Calculated properties

[r2SCAN] PdAu6 (P4/mmm), Cd substituting for Au (10-fold site), 1 in 24: cell length a = 4.002 angstrom, lattice constant c = 8.086 angstrom, average nearest-neighbor distance at the 10-coordinate dopant site = 2.864 angstrom, relative variation of the volume per atom = 0.292 %
[r2SCAN] monoclinic LaY2In3Te6 (C2/m, #12): cell length a = 7.778 angstrom, lattice constant b = 13.46 angstrom, lattice constant c = 8.487 angstrom